Q: What does transition-state theory on rev-vdW-DF2//r2SCAN+rVV10 give for the reaction [CO2]H* + RuO4 → [CO2]ORuO2(OH)* at a full inhibitor layer of HCOOH (bound by HCOOH + OH* → CHO2* + H2O; 1.4 per nm²), less one molecule per cell, on methylated a-SiO<sub>2</sub> slab modeling SiOCH, bearing 2.8 Si-CH<sub>3</sub> groups and 1.4 OH groups per nm² (1.45 nm² surface unit cell, gas-phase pressure of 10 Pa) (remark: not checked against measurements; one patch of a glass that a learned potential made; the slab may have a lower form; with estimated vibrations)?
A: The log10 of the site-normalized net reaction rate in s⁻¹ at 150 °C, with competing channels neglected is -3.2, the log10 of the site-normalized net reaction rate in s⁻¹ at 250 °C, with competing channels neglected is -2.5 and the log10 of the site-normalized net reaction rate in s⁻¹ at 350 °C, with competing channels neglected is -2.1.

Task: estimate the transition-state theory on rev-vdW-DF2//r2SCAN+rVV10 result for the reaction HfCp(NMe2)3 → C11H22HfN3* + H* (by C-H scission; HfCp(NMe2)3 = (cyclopentadienyl)tris(dimethylamido)hafnium) at a full inhibitor layer of methanesulfonic acid (bound by MeSO3H → CH3SO3* + ½ H2; 5.7 per nm²) on bare Ru(0001) (1.57 nm² cell, gas at 10 Pa) (remark: not checked against measurements; a higher saddle may lie on the way; a product has no bond to the surface, and might desorb; an inhibitor lifts off the surface, over an unknown barrier; assumes that the H is carried off; includes a rearrangement of the surface; the inhibitors move aside, over an unknown barrier; with estimated vibrations).
Answer: log10 of the site-normalized net reaction rate in s⁻¹ at 150 °C, with competing channels neglected -11.7, log10 of the site-normalized net reaction rate in s⁻¹ at 250 °C, with competing channels neglected -10.8 and log10 of the site-normalized net reaction rate in s⁻¹ at 350 °C, with competing channels neglected -10.2

Q: What does transition-state theory on HSE06-D3(BJ)//r2SCAN+rVV10 give for the reaction N-H* + MoO2Cl2 → N-MoO2Cl* + HCl at a full inhibitor layer of 1,2,4-triazole (bound by triazole + NH2* → C2H2N3* + NH3; 3.4 per nm²) on a-Si<sub>3</sub>N<sub>4</sub> slab terminated by NH<sub>2</sub> (4.3 nm⁻²) and NH (4.3 nm⁻²) (1.16 nm² surface unit cell, gas-phase pressure of 10 Pa) (remark: not checked against measurements; its edge-sharing tetrahedra may be unusually reactive; one patch of a glass that a learned potential made; other bonds change too; the slab has a lower form; with estimated vibrations)?
A: The log10 of the site-normalized net reaction rate in s⁻¹ at 250 °C, with competing channels neglected is -4.3, the log10 of the site-normalized net reaction rate in s⁻¹ at 400 °C, with competing channels neglected is -3.5 and the log10 of the site-normalized net reaction rate in s⁻¹ at 550 °C, with competing channels neglected is -2.9.

Task: estimate the transition-state theory on ωB97M-V//r2SCAN+rVV10 result for the reaction [C5H5N]H* + HfCl4 → [C5H5N]HfCl3* + HCl at a full inhibitor layer of pyridine (bound by pyridine + H* → C5H6N*; 1.4 per nm²), less one molecule per cell, on amorphous TiO<sub>2</sub> film surface with an areal OH density of 4.1/nm² (1.46 nm² surface unit cell, gas-phase pressure of 10 Pa) (remark: not checked against measurements; one patch of a glass that a learned potential made; with estimated vibrations).
Answer: log10 of the site-normalized net reaction rate in s⁻¹ at 150 °C, with competing channels neglected -22.8, log10 of the site-normalized net reaction rate in s⁻¹ at 250 °C, with competing channels neglected -15.9 and log10 of the site-normalized net reaction rate in s⁻¹ at 350 °C, with competing channels neglected -11.3

Q: What does transition-state theory on r2SCAN+rVV10 give for the reaction Ru(chd)(CO)3 → Ru(chd)(CO)2* + CO (Ru(chd)(CO)3 = tricarbonyl(1,3-cyclohexadiene)ruthenium) on hydroxylated m-ZrO<sub>2</sub>(-111), bridging OH coverage 4.5 nm⁻² (1.33 nm² surface unit cell, gas-phase pressure of 10 Pa) (remark: this method missed its lab check on sticking probabilities)?
A: The log10 of the site-normalized net reaction rate in s⁻¹ at 150 °C, with competing channels neglected is -7.6, the log10 of the site-normalized net reaction rate in s⁻¹ at 250 °C, with competing channels neglected is -6.4, the log10 of the site-normalized net reaction rate in s⁻¹ at 350 °C, with competing channels neglected is -5.7 and the log10 of the site-normalized net reaction rate in s⁻¹ at 450 °C, with competing channels neglected is -5.1.

Task: estimate the transition-state theory on rev-vdW-DF2//r2SCAN+rVV10 result for the reaction O-H* + MoO2Cl2 → O-MoO2Cl* + HCl at a full inhibitor layer of hexamethyldisilazane (bound by SiMe3(NHSiMe3) + H* → SiC3H9* + SiC3H11N; 2.7 per nm²), less one molecule per cell, on amorphous Al<sub>2</sub>O<sub>3</sub> film surface with an areal OH density of 7.2/nm² (1.11 nm² surface unit cell, gas-phase pressure of 10 Pa) (remark: not checked against measurements; one patch of a glass that a learned potential made; the slab has a lower form; with estimated vibrations).
Answer: log10 of the site-normalized net reaction rate in s⁻¹ at 250 °C, with competing channels neglected -1.6, log10 of the site-normalized net reaction rate in s⁻¹ at 400 °C, with competing channels neglected -1.4 and log10 of the site-normalized net reaction rate in s⁻¹ at 550 °C, with competing channels neglected -1.2

Q: What does transition-state theory on rev-vdW-DF2//r2SCAN+rVV10 give for the reaction HfCl4 → HfCl3* + Cl* at a full inhibitor layer of bis(dimethylamino)dimethylsilane (bound by SiMe2(NMe2)2 → SiC4H12N* + C2H6N*; 1.3 per nm²), less one molecule per cell, on bare W(110) (1.48 nm² cell, gas at 10 Pa) (remark: not checked against measurements; the product can fall back, so it assumes a further step that takes 1 s; with estimated vibrations)?
A: The log10 of the site-normalized net reaction rate in s⁻¹ at 150 °C, with competing channels neglected is -1.0, the log10 of the site-normalized net reaction rate in s⁻¹ at 250 °C, with competing channels neglected is -0.8 and the log10 of the site-normalized net reaction rate in s⁻¹ at 350 °C, with competing channels neglected is -0.5.

Task: estimate the transition-state theory on rev-vdW-DF2//r2SCAN+rVV10 result for the reaction O-H* + Hf(NMe2)4 → O-Hf(NMe2)3* + HNMe2 (Hf(NMe2)4 = tetrakis(dimethylamido)hafnium) at a full inhibitor layer of butanethiol (bound by BuSH + OH* → C4H9S* + H2O; 3.3 per nm²) on amorphous HfO<sub>2</sub> film surface with an areal OH density of 6.7/nm² (1.19 nm² surface unit cell, gas-phase pressure of 10 Pa) (remark: not checked against measurements; no saddle was found; one patch of a glass that a learned potential made; the products lie above the transition state; with estimated vibrations).
Answer: log10 of the site-normalized net reaction rate in s⁻¹ at 150 °C, with competing channels neglected -5.1, log10 of the site-normalized net reaction rate in s⁻¹ at 250 °C, with competing channels neglected -5.5 and log10 of the site-normalized net reaction rate in s⁻¹ at 350 °C, with competing channels neglected -5.8

Q: What does transition-state theory on r2SCAN+rVV10 give for the reaction Mo(NtBu)2(NMe2)2 → Mo(NtBu)2(NMe2)* + NMe2* (Mo(NtBu)2(NMe2)2 = bis(tert-butylimido)bis(dimethylamido)molybdenum) at a full inhibitor layer of aniline (bound by aniline → C6H6N* + ½ H2; 2.6 per nm²), less one molecule per cell, on bare Mo(110) (1.54 nm² cell, gas at 10 Pa) (remark: not checked against measurements; a product has no bond to the surface, and might desorb; an unconfirmed saddle; the product can fall back, so it assumes a further step that takes 1 s; with estimated vibrations)?
A: The log10 of the site-normalized net reaction rate in s⁻¹ at 150 °C, with competing channels neglected is -4.4, the log10 of the site-normalized net reaction rate in s⁻¹ at 250 °C, with competing channels neglected is -7.3 and the log10 of the site-normalized net reaction rate in s⁻¹ at 350 °C, with competing channels neglected is -9.2.

Q: What does transition-state theory on rev-vdW-DF2//r2SCAN+rVV10 give for the reaction TiCl4 → TiCl4* (between the inhibitors) at a full inhibitor layer of acetylacetone (enol) (bound by Hacac → C5H7O2* + ½ H2; 3.4 per nm²), less one molecule per cell, on clean TiN (100) facet (1.78 nm² surface unit cell, gas-phase pressure of 10 Pa) (remark: not checked against measurements; from a constrained structure, not a true saddle; the adsorbed precursor is ionized, so this holds only at about one per cell; the product can fall back, so it assumes a further step that takes 1 s; the top may be a constrained point on the way into the layer; with estimated vibrations)?
A: The log10 of the site-normalized net reaction rate in s⁻¹ at 150 °C, with competing channels neglected is 3.4, the log10 of the site-normalized net reaction rate in s⁻¹ at 250 °C, with competing channels neglected is 0.3 and the log10 of the site-normalized net reaction rate in s⁻¹ at 350 °C, with competing channels neglected is -1.8.